formula; symmetry; theory; remark; result; experimental value
Hf2 Mn1 N5 Ta1; P-1; r²SCAN; -; "maximum atomic magnetic moment μ_max 3.77 Bohr magnetons; E(lowest non-FM order) − E(FM) -154 meV per magnetic atom"; -
Lu2FeCoC2; Pmmm; PBEsol; -; "maximum atomic magnetic moment μ_max 1.45 Bohr magnetons; μ_0M_s 0.00 T; spin polarization ratio at the Fermi energy (absolute value) 0.00 %; E(lowest non-FM order) − E(FM) -13 meV per magnetic atom"; -
Co2 O6 V1; P-31m; r²SCAN; -; "maximum atomic magnetic moment μ_max 0.32 Bohr magnetons; μ_0M_s 0.15 T; spin polarization ratio at the Fermi energy (absolute value) 100 %"; -
Mg1 Ni3 Pd4; P4/mmm; PBEsol; the magnetic order is undecided; "maximum atomic magnetic moment μ_max 0.71 Bohr magnetons; μ_0M_s 0.25 T; spin polarization ratio at the Fermi energy (absolute value) 42 %; E(lowest non-FM order) − E(FM) 0.0 meV per magnetic atom"; -
Fe3 Ge1 Mn1 W1; Amm2; r2SCAN+rVV10; the magnetic order is undecided; "maximum atomic magnetic moment μ_max 3.66 Bohr magnetons; μ_0M_s 0.00 T; spin polarization ratio at the Fermi energy (absolute value) 0.00 %; E(lowest non-FM order) − E(FM) -3.7 meV per magnetic atom"; -
lithium iron dioxide; P41212; r2SCAN+U; -; "maximum atomic magnetic moment μ_max 3.71 Bohr magnetons; μ_0M_s 0.00 T; E(lowest non-FM order) − E(FM) -261.8 meV per magnetic atom"; LiFeO2 (tetragonal, I41/amd): ordered moment 4.5 μB (for Fe, 77 K)
CoB2O4; Cc; r2SCAN+U; -; "maximum atomic magnetic moment μ_max 2.54 Bohr magnetons; μ_0M_s 0.00 T; E(lowest non-FM order) − E(FM) -6 meV per magnetic atom"; -
Ca3 La1 Nb3 O12 Zr1; Pc; r²SCAN; -; "maximum atomic magnetic moment μ_max 0.63 Bohr magnetons; μ_0M_s 0.00 T; spin polarization ratio at the Fermi energy (absolute value) 0.00 %; E(lowest non-FM order) − E(FM) -27 meV per magnetic atom"; -
molybdenum oxide dibromide; P42/mcm; r2SCAN+U+rVV10; -; "maximum atomic magnetic moment μ_max 1.50 Bohr magnetons; μ_0M_s 0.00 T; E(lowest non-FM order) − E(FM) -2 meV per magnetic atom"; -
Fe5 Si1; P-3m1; r²SCAN; -; "maximum atomic magnetic moment μ_max 2.73 Bohr magnetons; μ_0M_s 2.12 T; spin polarization ratio at the Fermi energy (absolute value) 48 %; E(lowest non-FM order) − E(FM) 52 meV per magnetic atom"; -
Co1 Cr2 Sc1; F-43m; r²SCAN; -; "maximum atomic magnetic moment μ_max 3.20 Bohr magnetons; μ_0M_s 0.04 T; spin polarization ratio at the Fermi energy (absolute value) 74 %"; -
F7 Fe2; R-3; r2SCAN+U; -; "maximum atomic magnetic moment μ_max 4.08 Bohr magnetons; μ_0M_s 0.12 T; E(lowest non-FM order) − E(FM) -146 meV per magnetic atom"; -
Co1 Mn1 Na1 Rb1 Se3; C2; r²SCAN; -; "maximum atomic magnetic moment μ_max 4.08 Bohr magnetons; μ_0M_s 0.00 T; E(lowest non-FM order) − E(FM) -188 meV per magnetic atom"; -
Co9 Si1; Imma; r²SCAN; -; "maximum atomic magnetic moment μ_max 2.07 Bohr magnetons; μ_0M_s 1.74 T; spin polarization ratio at the Fermi energy (absolute value) 67 %; E(lowest non-FM order) − E(FM) 40 meV per magnetic atom"; -
B3 Co1 Fe3; Pnma; r²SCAN; -; "maximum atomic magnetic moment μ_max 2.53 Bohr magnetons; μ_0M_s 1.50 T; spin polarization ratio at the Fermi energy (absolute value) 36 %; E(lowest non-FM order) − E(FM) 23 meV per magnetic atom"; -
Bi1 O6 Rh2; Pnnm; r²SCAN; -; "maximum atomic magnetic moment μ_max 0.27 Bohr magnetons; μ_0M_s 0.11 T; spin polarization ratio at the Fermi energy (absolute value) 97 %; E(lowest non-FM order) − E(FM) 9 meV per magnetic atom"; -
Sc3Fe2Ge3; Cmcm; r²SCAN; -; "maximum atomic magnetic moment μ_max 2.32 Bohr magnetons; μ_0M_s 0.00 T; spin polarization ratio at the Fermi energy (absolute value) 0.00 %; E(lowest non-FM order) − E(FM) -26 meV per magnetic atom"; -
Fe2 S5 Sb1 Sc1; P21/m; r2SCAN+rVV10; -; "maximum atomic magnetic moment μ_max 3.33 Bohr magnetons; μ_0M_s 0.00 T; spin polarization ratio at the Fermi energy (absolute value) 0.00 %"; -
Au3 In2 Pd1 Ti2; P-4m2; r²SCAN; the magnetic order is undecided; "maximum atomic magnetic moment μ_max 0.32 Bohr magnetons; μ_0M_s 0.00 T; spin polarization ratio at the Fermi energy (absolute value) 0.00 %; E(lowest non-FM order) − E(FM) 0.0 meV per magnetic atom"; -
Cr3 La1; P4/nmm; r²SCAN; -; "maximum atomic magnetic moment μ_max 3.16 Bohr magnetons; μ_0M_s 0.00 T; spin polarization ratio at the Fermi energy (absolute value) 0.00 %"; -
orthorhombic perovskite lanthanum vanadium trioxide; -; r²SCAN; -; "maximum atomic magnetic moment μ_max 1.41 Bohr magnetons; μ_0M_s 0.00 T; E(lowest non-FM order) − E(FM) -38 meV per magnetic atom"; ordered moment 1.2 μB (for V)
Fe2 Mg1 Sr1; Cmmm; r²SCAN; the magnetic order is undecided; "maximum atomic magnetic moment μ_max 2.91 Bohr magnetons; μ_0M_s 0.66 T; spin polarization ratio at the Fermi energy (absolute value) 26 %; E(lowest non-FM order) − E(FM) 0.0 meV per magnetic atom"; -
Fe1 Hf1 Si3; P63/mmc; r²SCAN; the magnetic order is undecided; "maximum atomic magnetic moment μ_max 0.47 Bohr magnetons; μ_0M_s 0.07 T; spin polarization ratio at the Fermi energy (absolute value) 8 %"; -
Cd4 Co1 Mo12 O48 Zn7; P1; r2SCAN+U; the magnetic order is undecided; "maximum atomic magnetic moment μ_max 2.59 Bohr magnetons; μ_0M_s 0.04 T; E(lowest non-FM order) − E(FM) 0.0 meV per magnetic atom"; -
manganese metastannate; R3c; r2SCAN+U; -; "maximum atomic magnetic moment μ_max 4.18 Bohr magnetons; μ_0M_s 0.00 T; E(lowest non-FM order) − E(FM) -17 meV per magnetic atom"; -
AgF2; I212121; r²SCAN; -; "maximum atomic magnetic moment μ_max 0.45 Bohr magnetons; μ_0M_s 0.00 T; E(lowest non-FM order) − E(FM) -61 meV per magnetic atom"; AgF2 (orthorhombic, Pbca): ordered moment 0.66 μB (for Ag, 4.2 K)
Cu3 O5 Zn2; P222; r²SCAN; -; "maximum atomic magnetic moment μ_max 0.58 Bohr magnetons; μ_0M_s 0.00 T; E(lowest non-FM order) − E(FM) -52 meV per magnetic atom"; -
Ba1 Nb1 Se5 Zr1; P1; r²SCAN; -; "maximum atomic magnetic moment μ_max 0.87 Bohr magnetons; E(lowest non-FM order) − E(FM) -61 meV per magnetic atom"; -
Ag1 Cs4 Cu4 F24 Hf2 Zn1; C2/m; r2SCAN+U; -; "maximum atomic magnetic moment μ_max 0.79 Bohr magnetons; μ_0M_s 0.00 T; E(lowest non-FM order) − E(FM) -27 meV per magnetic atom"; -
Bi1 Gd1 O3; P21/m; r²SCAN; -; "maximum atomic magnetic moment μ_max 6.87 Bohr magnetons; μ_0M_s 0.00 T; E(lowest non-FM order) − E(FM) -3 meV per magnetic atom"; -
Bi6 Ir1 O12; R-3; r²SCAN; the magnetic order is undecided; "maximum atomic magnetic moment μ_max 1.01 Bohr magnetons; μ_0M_s 0.00 T"; -
Ag1 Co1 Mo1 Si1 V1 Zn1; P-1; r²SCAN; -; "maximum atomic magnetic moment μ_max 1.63 Bohr magnetons; μ_0M_s 0.00 T; spin polarization ratio at the Fermi energy (absolute value) 0.00 %; E(lowest non-FM order) − E(FM) -12 meV per magnetic atom"; -